Within LDA (VWN), ScGe<sub>2</sub>SbTe<sub>5</sub> (space group P3m1) (remark: doubtful) is found to have an electron effective mass of 0.26 m₀. Within r2SCAN meta-GGA, ordered W<sub>0.75</sub>Mo<sub>0.25</sub>O<sub>3</sub> (space group Amm2) (remark: doubtful) is found to have an electron effective mass of 0.27 m₀. Within DFT-LDA, trigonal NbLiO<sub>3</sub> (at 6 GPa) (remark: doubtful) is found to have an electron effective mass of 1.06 m₀. Al<sub>3</sub>B<sub>5</sub>N<sub>8</sub> (space group Imm2) was studied in vdW-DF-C09, where its electron effective mass equals 0.84 m₀. SnHfLaNaO<sub>6</sub> (space group I-4) (-1.6% uniaxial strain along [110]) was studied in r2SCAN meta-GGA (remark: doubtful), where its electron effective mass equals 1.11 m₀. Within DFT-LDA, WS<sub>2</sub> (space group P6<sub>3</sub>/mmc) (+3.6% biaxial strain in the (0001) plane) is found to have an electron effective mass of 0.41 m₀. Al<sub>2</sub>GaInSe<sub>6</sub> (space group Cm) was studied in MS2, where its electron effective mass equals 0.28 m₀. Cu<sub>7</sub>AuO<sub>4</sub> (space group P2/m) was studied in r2SCAN+rVV10, where its electron effective mass equals 1.28 m₀. HfSn2SiO8 (space group Cmm2) (-2.25% uniaxial strain along [010], other dimensions held) was studied in r2SCAN+rVV10, where its electron effective mass equals 0.34 m₀. Within rSCAN, GeSe (space group Pnma) (on the lattice of GeS) (remark: doubtful: the gap is so narrow that the bands may be inverted) is found to have an electron effective mass of 0.16 m₀. Within DFT (PBE), InScSiGeO<sub>7</sub> (space group P1) (+1.2% biaxial strain in the (001) plane) is found to have an electron effective mass of 0.44 m₀. Within r2SCAN meta-GGA, ordered GaP<sub>0.5</sub>As<sub>0.5</sub> (space group Pmn2<sub>1</sub>) (+1% biaxial strain in the (001) plane) (remark: doubtful) is found to have an electron effective mass of 0.09 m₀. Within DFT (PBEsol), SiGe3O8 (space group C2) (+1% uniaxial strain along [100]) is found to have an electron effective mass of 0.50 m₀. hexagonal BaHfSi3O9 (space group P-6c2) was studied in DFT (PBEsol), where its electron effective mass equals 0.53 m₀. scheelite-type VLuO<sub>4</sub> (space group I4<sub>1</sub>/a) was studied in r2SCAN meta-GGA, where its electron effective mass equals 2.26 m₀. W<sub>2</sub>ZnCdO<sub>8</sub> (space group P2) (+1.6% biaxial strain in the (100) plane, other dimensions held) was studied in DFT (PBE) (remark: doubtful), where its electron effective mass equals 1.63 m₀.